First-principles data

Hf2TaW3 (10-10) surface (space group P6_3/mmc) | r²SCAN | work function 4.04 eV
O28Ti5V7 (space group R3) | r²SCAN+U | shear modulus 32 GPa | Young's modulus 83 GPa
Ga6SnO10F2 (space group C2/m) | rev-vdW-DF2 | theoretical band gap 1.95 eV
Al4Cr2GaO18V5 (1-10) surface (space group P-1) | r²SCAN | surface energy 1.51 J/m2
LiTa3O8 (space group C2/c) | r²SCAN | depth of the self-trapped hole's level 2.17 eV | hole self-trapping energy 0.77 eV
AgPd7O12 (space group P2/m), (11-2) surface | r²SCAN | surface energy 1.28 J/m2
NiAg2Zn5 (space group Amm2) | LDA | formation energy -0.08 eV/atom
K2TeO3 (space group P-3) | r²SCAN+rVV10 | electron effective mass 1.24 m_e